Calculated properties

compound, method, remark, standard deviation over sites of the energy as a hydroxyl beside two trapped electrons less that as a hydride (charge -1) [eV]
H at an interstitial site in amorphous Al-Sn-Zn oxide (Al:Sn:Zn = 1:2:4 at. ratio), HSE06 (relaxed in HSE06), "a learned potential made the glass; not checked against measurements; some of its traps are shallow in r2SCAN, and may ionise in a larger cell", 0.42
H_i in a-In-La-O (In:La = 5:1), DFT-r2SCAN, "a learned potential made the glass; not checked against measurements; some of its traps are shallow in r2SCAN, and may ionise in a larger cell", 0.29
H_i in a-In-Sc-O (In:Sc = 5:1), DFT-HSE06, "a learned potential made the glass; not checked against measurements; some of its traps are shallow in r2SCAN, and may ionise in a larger cell", 0.48
H at an interstitial site in amorphous In-Al-Zn oxide (In:Al:Zn = 3:1:2 at. ratio), HISS, "a learned potential made the glass; not checked against measurements; some of its traps are shallow in r2SCAN, and may ionise in a larger cell", 0.37